Within a collision-limit estimate on PBE0-D3(BJ), the gas-phase reaction Mg(iPr)2 → Mg(iPr) + iPr (remark: not checked against measurements) is found to have a log10 of the upper-bound first-order rate constant (s⁻¹) in the high-pressure limit at 200 °C of -1.0, a log10 of the upper-bound first-order rate constant (s⁻¹) in the high-pressure limit at 300 °C of 2.5 and a log10 of the upper-bound first-order rate constant (s⁻¹) in the high-pressure limit at 400 °C of 5.0.
Within a collision-limit estimate on r²SCAN-D4//PBE0-D3(BJ), the gas-phase reaction BCl2(NHtBu) → BCl2 + NHtBu (remark: not checked against measurements) is found to have a log10 of the upper-bound first-order rate constant (s⁻¹) in the high-pressure limit at 200 °C of -35.4, a log10 of the upper-bound first-order rate constant (s⁻¹) in the high-pressure limit at 300 °C of -25.7 and a log10 of the upper-bound first-order rate constant (s⁻¹) in the high-pressure limit at 400 °C of -18.9.
the gas-phase reaction [Hf(OH)4]2 → 2 Hf(OH)4 was studied in a collision-limit estimate on ωB97M(2)//PBE0-D3(BJ) (remark: not checked against measurements), where its log10 of the upper-bound first-order rate constant (s⁻¹) in the high-pressure limit at 200 °C equals 4.3, its log10 of the upper-bound first-order rate constant (s⁻¹) in the high-pressure limit at 300 °C equals 7.3 and its log10 of the upper-bound first-order rate constant (s⁻¹) in the high-pressure limit at 400 °C equals 9.4.
Within a collision-limit estimate on r²SCAN-D4//PBE0-D3(BJ), the gas-phase reaction [Cu(OtBu)]2 → 2 Cu(OtBu) (remark: not checked against measurements) is found to have a log10 of the upper-bound first-order rate constant (s⁻¹) in the high-pressure limit at 200 °C of -8.0, a log10 of the upper-bound first-order rate constant (s⁻¹) in the high-pressure limit at 300 °C of -3.2 and a log10 of the upper-bound first-order rate constant (s⁻¹) in the high-pressure limit at 400 °C of 0.1.
the gas-phase reaction CdCl2 → CdCl + Cl was studied in a collision-limit estimate on PBE0-D3(BJ) (remark: not checked against measurements), where its log10 of the upper-bound first-order rate constant (s⁻¹) in the high-pressure limit at 200 °C equals -24.4, its log10 of the upper-bound first-order rate constant (s⁻¹) in the high-pressure limit at 300 °C equals -17.2 and its log10 of the upper-bound first-order rate constant (s⁻¹) in the high-pressure limit at 400 °C equals -12.1.
Within a collision-limit estimate on PBE0-D3(BJ), the gas-phase reaction GaCl3(NHMe2) → GaCl3 + HNMe2 (remark: not checked against measurements) is found to have a log10 of the upper-bound first-order rate constant (s⁻¹) in the high-pressure limit at 200 °C of 1.5, a log10 of the upper-bound first-order rate constant (s⁻¹) in the high-pressure limit at 300 °C of 4.4 and a log10 of the upper-bound first-order rate constant (s⁻¹) in the high-pressure limit at 400 °C of 6.5.
Within a collision-limit estimate on ωB97M-V//PBE0-D3(BJ), the gas-phase reaction Cr(CO)5(N2) → Cr(CO)5 + N2 (remark: not checked against measurements) is found to have a log10 of the upper-bound first-order rate constant (s⁻¹) in the high-pressure limit at 200 °C of 9.0, a log10 of the upper-bound first-order rate constant (s⁻¹) in the high-pressure limit at 300 °C of 10.5 and a log10 of the upper-bound first-order rate constant (s⁻¹) in the high-pressure limit at 400 °C of 11.6.
Within a collision-limit estimate on ωB97M-V//PBE0-D3(BJ), the gas-phase reaction Hf(OMe)3(SH) → Hf(OMe)3 + SH (remark: not checked against measurements) is found to have a log10 of the upper-bound first-order rate constant (s⁻¹) in the high-pressure limit at 200 °C of -25.1, a log10 of the upper-bound first-order rate constant (s⁻¹) in the high-pressure limit at 300 °C of -17.3 and a log10 of the upper-bound first-order rate constant (s⁻¹) in the high-pressure limit at 400 °C of -11.9.
Within a collision-limit estimate on ωB97M(2)//PBE0-D3(BJ), the gas-phase reaction Mo(NtBu)2(OtBu)2 → Mo(NtBu)2(OtBu) + OtBu (remark: not checked against measurements) is found to have a log10 of the upper-bound first-order rate constant (s⁻¹) in the high-pressure limit at 200 °C of -22.5, a log10 of the upper-bound first-order rate constant (s⁻¹) in the high-pressure limit at 300 °C of -14.7 and a log10 of the upper-bound first-order rate constant (s⁻¹) in the high-pressure limit at 400 °C of -9.3.
the gas-phase reaction Sb(SMe)3 → Sb(SMe)2 + SMe was studied in a collision-limit estimate on CCSD(T)//PBE0-D3(BJ) (remark: not checked against measurements), where its log10 of the upper-bound first-order rate constant (s⁻¹) in the high-pressure limit at 200 °C equals -7.6, its log10 of the upper-bound first-order rate constant (s⁻¹) in the high-pressure limit at 300 °C equals -3.1 and its log10 of the upper-bound first-order rate constant (s⁻¹) in the high-pressure limit at 400 °C equals 0.2.
Within a collision-limit estimate on r²SCAN-D4//PBE0-D3(BJ), the gas-phase reaction TeMe(iPr) → TeMe + iPr (remark: not checked against measurements; spin-orbit coupling is treated only roughly) is found to have a log10 of the upper-bound first-order rate constant (s⁻¹) in the high-pressure limit at 200 °C of -0.9, a log10 of the upper-bound first-order rate constant (s⁻¹) in the high-pressure limit at 300 °C of 2.5 and a log10 of the upper-bound first-order rate constant (s⁻¹) in the high-pressure limit at 400 °C of 4.9.
the gas-phase reaction HfCl2(NH2)2 → HfCl(NH2)2 + Cl was studied in a collision-limit estimate on ωB97M(2)//PBE0-D3(BJ) (remark: not checked against measurements), where its log10 of the upper-bound first-order rate constant (s⁻¹) in the high-pressure limit at 200 °C equals -40.3, its log10 of the upper-bound first-order rate constant (s⁻¹) in the high-pressure limit at 300 °C equals -30.4 and its log10 of the upper-bound first-order rate constant (s⁻¹) in the high-pressure limit at 400 °C equals -23.4.
Within a collision-limit estimate on ωB97M-V//PBE0-D3(BJ), the gas-phase reaction HfEt(NMe2)3 → HfEt(NMe2)2 + NMe2 (remark: not checked against measurements) is found to have a log10 of the upper-bound first-order rate constant (s⁻¹) in the high-pressure limit at 200 °C of -25.1, a log10 of the upper-bound first-order rate constant (s⁻¹) in the high-pressure limit at 300 °C of -17.2 and a log10 of the upper-bound first-order rate constant (s⁻¹) in the high-pressure limit at 400 °C of -11.7.
the gas-phase reaction SeH(OtBu) → SeH + OtBu was studied in a collision-limit estimate on ωB97M-V//PBE0-D3(BJ) (remark: not checked against measurements), where its log10 of the upper-bound first-order rate constant (s⁻¹) in the high-pressure limit at 200 °C equals -5.7, its log10 of the upper-bound first-order rate constant (s⁻¹) in the high-pressure limit at 300 °C equals -1.7 and its log10 of the upper-bound first-order rate constant (s⁻¹) in the high-pressure limit at 400 °C equals 1.2.
Within a collision-limit estimate on r²SCAN-D4//PBE0-D3(BJ), the gas-phase reaction [ZnCl(NEtMe)]2 → 2 ZnCl(NEtMe) (remark: not checked against measurements) is found to have a log10 of the upper-bound first-order rate constant (s⁻¹) in the high-pressure limit at 200 °C of 1.1, a log10 of the upper-bound first-order rate constant (s⁻¹) in the high-pressure limit at 300 °C of 4.5 and a log10 of the upper-bound first-order rate constant (s⁻¹) in the high-pressure limit at 400 °C of 6.9.
Within a collision-limit estimate on r²SCAN-D4//PBE0-D3(BJ), the gas-phase reaction [W(OMe)5]2 → 2 W(OMe)5 (remark: not checked against measurements; a ground state's spin is unsure) is found to have a log10 of the upper-bound first-order rate constant (s⁻¹) in the high-pressure limit at 200 °C of 4.9, a log10 of the upper-bound first-order rate constant (s⁻¹) in the high-pressure limit at 300 °C of 7.8 and a log10 of the upper-bound first-order rate constant (s⁻¹) in the high-pressure limit at 400 °C of 9.8.
Within a collision-limit estimate on ωB97M(2)//PBE0-D3(BJ), the gas-phase reaction ZnEt2(NHMe2) → ZnEt2 + HNMe2 (remark: not checked against measurements; at the collision or kT/h limit) is found to have a log10 of the upper-bound first-order rate constant (s⁻¹) in the high-pressure limit at 200 °C of 13.0.
the gas-phase reaction Rh(MeCp)(CO)2 → Rh(MeCp)(CO) + CO was studied in a collision-limit estimate on CCSD(T)//PBE0-D3(BJ) (remark: not checked against measurements; a ground state's spin is unsure), where its log10 of the upper-bound first-order rate constant (s⁻¹) in the high-pressure limit at 200 °C equals -6.5, its log10 of the upper-bound first-order rate constant (s⁻¹) in the high-pressure limit at 300 °C equals -2.3 and its log10 of the upper-bound first-order rate constant (s⁻¹) in the high-pressure limit at 400 °C equals 0.7.
Within a collision-limit estimate on ωB97M(2)//PBE0-D3(BJ), the gas-phase reaction CuCl(PF3) → CuCl + PF3 (remark: not checked against measurements) is found to have a log10 of the upper-bound first-order rate constant (s⁻¹) in the high-pressure limit at 200 °C of -1.6, a log10 of the upper-bound first-order rate constant (s⁻¹) in the high-pressure limit at 300 °C of 1.8 and a log10 of the upper-bound first-order rate constant (s⁻¹) in the high-pressure limit at 400 °C of 4.2.
the gas-phase reaction AlEt3(NMe3) → AlEt3 + NMe3 was studied in a collision-limit estimate on PBE0-D3(BJ) (remark: not checked against measurements), where its log10 of the upper-bound first-order rate constant (s⁻¹) in the high-pressure limit at 200 °C equals 7.2, its log10 of the upper-bound first-order rate constant (s⁻¹) in the high-pressure limit at 300 °C equals 9.2 and its log10 of the upper-bound first-order rate constant (s⁻¹) in the high-pressure limit at 400 °C equals 10.6.
the gas-phase reaction [Sc(NEtMe)3]2 → 2 Sc(NEtMe)3 was studied in a collision-limit estimate on PBE0-D3(BJ) (remark: not checked against measurements), where its log10 of the upper-bound first-order rate constant (s⁻¹) in the high-pressure limit at 200 °C equals -6.2, its log10 of the upper-bound first-order rate constant (s⁻¹) in the high-pressure limit at 300 °C equals -1.5 and its log10 of the upper-bound first-order rate constant (s⁻¹) in the high-pressure limit at 400 °C equals 1.9.
Within a collision-limit estimate on CCSD(T)//PBE0-D3(BJ), the gas-phase reaction NbCl4(OEt) → NbCl4 + OEt (remark: not checked against measurements) is found to have a log10 of the upper-bound first-order rate constant (s⁻¹) in the high-pressure limit at 200 °C of -17.1, a log10 of the upper-bound first-order rate constant (s⁻¹) in the high-pressure limit at 300 °C of -10.7 and a log10 of the upper-bound first-order rate constant (s⁻¹) in the high-pressure limit at 400 °C of -6.2.
the gas-phase reaction TeMe(SiMe3) → TeMe + SiMe3 was studied in a collision-limit estimate on CCSD(T)//PBE0-D3(BJ) (remark: not checked against measurements; spin-orbit coupling is treated only roughly), where its log10 of the upper-bound first-order rate constant (s⁻¹) in the high-pressure limit at 200 °C equals -12.6, its log10 of the upper-bound first-order rate constant (s⁻¹) in the high-pressure limit at 300 °C equals -7.2 and its log10 of the upper-bound first-order rate constant (s⁻¹) in the high-pressure limit at 400 °C equals -3.5.
Within a collision-limit estimate on ωB97M(2)//PBE0-D3(BJ), the gas-phase reaction IrCp(C2Me2)(CO) → IrCp(C2Me2) + CO (C2Me2: 2-butyne) (remark: not checked against measurements) is found to have a log10 of the upper-bound first-order rate constant (s⁻¹) in the high-pressure limit at 200 °C of 6.6, a log10 of the upper-bound first-order rate constant (s⁻¹) in the high-pressure limit at 300 °C of 8.6 and a log10 of the upper-bound first-order rate constant (s⁻¹) in the high-pressure limit at 400 °C of 9.9.
the gas-phase reaction GaMe(NH2)2 → GaMe(NH2) + NH2 was studied in a collision-limit estimate on ωB97M-V//PBE0-D3(BJ) (remark: not checked against measurements; a structure keeps a stray imaginary mode), where its log10 of the upper-bound first-order rate constant (s⁻¹) in the high-pressure limit at 200 °C equals -24.0, its log10 of the upper-bound first-order rate constant (s⁻¹) in the high-pressure limit at 300 °C equals -16.7 and its log10 of the upper-bound first-order rate constant (s⁻¹) in the high-pressure limit at 400 °C equals -11.6.
the gas-phase reaction ZrCl3(OtBu) → ZrCl2(OtBu) + Cl was studied in a collision-limit estimate on ωB97M(2)//PBE0-D3(BJ) (remark: not checked against measurements), where its log10 of the upper-bound first-order rate constant (s⁻¹) in the high-pressure limit at 200 °C equals -36.3, its log10 of the upper-bound first-order rate constant (s⁻¹) in the high-pressure limit at 300 °C equals -26.9 and its log10 of the upper-bound first-order rate constant (s⁻¹) in the high-pressure limit at 400 °C equals -20.4.
Within a collision-limit estimate on ωB97M(2)//PBE0-D3(BJ), the gas-phase reaction Ni(dmp)2 → Ni(dmp) + dmp (dmp: 3-dimethylaminopropyl) (remark: not checked against measurements; far from the other functionals) is found to have a log10 of the upper-bound first-order rate constant (s⁻¹) in the high-pressure limit at 200 °C of -17.9, a log10 of the upper-bound first-order rate constant (s⁻¹) in the high-pressure limit at 300 °C of -10.8 and a log10 of the upper-bound first-order rate constant (s⁻¹) in the high-pressure limit at 400 °C of -5.8.
the gas-phase reaction [Ge(OiPr)2]2 → 2 Ge(OiPr)2 was studied in a collision-limit estimate on ωB97M-V//PBE0-D3(BJ) (remark: not checked against measurements), where its log10 of the upper-bound first-order rate constant (s⁻¹) in the high-pressure limit at 200 °C equals 9.2, its log10 of the upper-bound first-order rate constant (s⁻¹) in the high-pressure limit at 300 °C equals 11.2 and its log10 of the upper-bound first-order rate constant (s⁻¹) in the high-pressure limit at 400 °C equals 12.7.
Within a collision-limit estimate on CCSD(T)//PBE0-D3(BJ), the gas-phase reaction BiMe2(hmds) → BiMe2 + hmds (hmds: bis(trimethylsilyl)amido) (remark: not checked against measurements) is found to have a log10 of the upper-bound first-order rate constant (s⁻¹) in the high-pressure limit at 200 °C of -8.0, a log10 of the upper-bound first-order rate constant (s⁻¹) in the high-pressure limit at 300 °C of -3.0 and a log10 of the upper-bound first-order rate constant (s⁻¹) in the high-pressure limit at 400 °C of 0.5.
the gas-phase reaction Mn(CF3)(CO)5 → Mn(CF3)(CO)4 + CO was studied in a collision-limit estimate on r²SCAN-D4//PBE0-D3(BJ) (remark: not checked against measurements), where its log10 of the upper-bound first-order rate constant (s⁻¹) in the high-pressure limit at 200 °C equals -0.3, its log10 of the upper-bound first-order rate constant (s⁻¹) in the high-pressure limit at 300 °C equals 2.8 and its log10 of the upper-bound first-order rate constant (s⁻¹) in the high-pressure limit at 400 °C equals 4.9.
Within a collision-limit estimate on PBE0-D3(BJ), the gas-phase reaction Cu(nacnac)(OH2) → Cu(nacnac) + H2O (nacnac: N,N'-dimethyl-2,4-pentanediiminato) (remark: not checked against measurements) is found to have a log10 of the upper-bound first-order rate constant (s⁻¹) in the high-pressure limit at 200 °C of 12.9.
Within a collision-limit estimate on CCSD(T)//PBE0-D3(BJ), the gas-phase reaction InMe2(CH2tBu) → InMe2 + CH2tBu (remark: not checked against measurements) is found to have a log10 of the upper-bound first-order rate constant (s⁻¹) in the high-pressure limit at 200 °C of -8.7, a log10 of the upper-bound first-order rate constant (s⁻¹) in the high-pressure limit at 300 °C of -3.7 and a log10 of the upper-bound first-order rate constant (s⁻¹) in the high-pressure limit at 400 °C of -0.1.